DFT results

Calculations on the (001) surface plane of ZrS (zirconium monosulfide) (C2/m) with r²SCAN yield a surface energy γ of 0.83 J m-2.
With r2SCAN+rVV10, we obtain for the (411) surface of Cs (Im-3m) a surface energy γ of 0.11 J m-2.
With vdW-DF-cx, we obtain for the (01-15) surface plane of As3Se2 (R-3m) a surface energy γ of 0.36 J m-2.
With r²SCAN, we obtain for the (001) surface plane of Hg2Ru3Ta2 (I4/mmm) a surface energy γ of 0.43 J m-2.
With GGA-PBEsol, we obtain for the (0001) surface plane of Hf3RbN4 (R3m) a surface energy γ of 0.29 J m-2.
Calculations on the (530) surface plane of Al5AsP4 (Cmc21) with r2SCAN+rVV10 yield a surface energy γ of 1.03 J m-2.
Calculations on the (111) surface plane of beta-zinc molybdate with r²SCAN yield a surface energy γ of 0.59 J m-2.
With r²SCAN, we obtain for the (321) surface plane of Ga3Ni3Ge4 (Im-3m) (spin-unpolarized) a surface energy γ of 0.84 J m-2.
Calculations on the (100) surface of CaNiSi2 (Cmcm) (no spin) with GGA-PBEsol yield a surface energy γ of 1.30 J m-2.
With r²SCAN, we obtain for the (110) surface plane of Rh5Si4 (P21/m) a surface energy γ of 1.84 J m-2.
With r²SCAN, we obtain for the (101) surface of TiIrGe (Pnma) a surface energy γ of 1.85 J m-2.
Calculations on the (001) surface plane of ZnSiN2 (zinc silicon nitride) (P-4m2) with r²SCAN yield a surface energy γ of 2.63 J m-2.
Calculations on the (20-23) surface of WB3 (P63/mmc) with r²SCAN yield a surface energy γ of 3.17 J m-2.
With r²SCAN, we obtain for the (310) surface of BaIr4Sb12 (Im-3) a surface energy γ of 0.77 J m-2.
Calculations on the (001) surface plane of MoLa15O16Se4S8 (Pmm2) with r²SCAN (remark: may be polar) yield a surface energy γ of 0.88 J m-2.
Calculations on the (411) surface plane of AlScSr2O5 (Ima2) with r²SCAN (remark: may be polar) yield a surface energy γ of 1.47 J m-2.
Calculations on the (331) surface plane of Rh9As8 (Fm-3m) with r2SCAN+rVV10 (remark: perhaps lowered by a distortion) yield a surface energy γ of 1.07 J m-2.
With r²SCAN, we obtain for the (10-11) surface plane of Cr2Te3O9 (P63/m) a surface energy γ of 0.53 J m-2.
Calculations on the (100) surface plane of inverse perovskite SnCa3O with r²SCAN (remark: may be polar) yield a surface energy γ of 1.08 J m-2.
With r²SCAN, we obtain for the (20-21) surface plane of theta-tantalum nitride a surface energy γ of 3.25 J m-2.
With r²SCAN, we obtain for the (100) surface of Nb3OsN (Im-3) a surface energy γ of 2.27 J m-2.
Calculations on the (102) surface plane of AlAgLiBS4 (I-4) with r²SCAN yield a surface energy γ of 0.53 J m-2.
With r²SCAN, we obtain for the (10-14) surface plane of VCr2AlO6 (R3) a surface energy γ of 1.79 J m-2.
With r²SCAN, we obtain for the (132) surface of Hf3Pt3GaSn2 (Imm2) a surface energy γ of 1.82 J m-2.